Q: What does r²SCAN+rVV10 give for PbZnInBr5 (space group C2/c)?
A: The mean Bader effective charge Q_B of Pb is 1.21 e, the mean Bader effective charge Q_B of Zn is 1.04 e, the mean Bader effective charge Q_B of In is 0.77 e and the mean Bader effective charge Q_B of Br is -0.61 e.

Q: What does r2SCAN give for UCrB4 (space group Pbam)?
A: The mean Bader effective charge Q_B of U is 1.66 e, the mean Bader effective charge Q_B of Cr is 0.87 e and the mean Bader effective charge Q_B of B is -0.63 e.

Q: What does r²SCAN+rVV10 give for Na2PaPo3 (space group C2/m)?
A: The mean Bader effective charge Q_B of Na is 0.85 e, the mean Bader effective charge Q_B of Pa is 1.82 e and the mean Bader effective charge Q_B of Po is -1.17 e.

Q: What does r2SCAN give for Ca2Ag2F7 (space group C2/m)?
A: The mean Bader effective charge Q_B of Ag is 1.03 e, the mean Bader effective charge Q_B of Ca is 1.69 e and the mean Bader effective charge Q_B of F is -0.78 e.